Formula & Symmetry & Functional & Energy of formation [eV/atom] \\
\hline
Li5Co2H13 & R-3 & GGA-PBE & -0.20 \\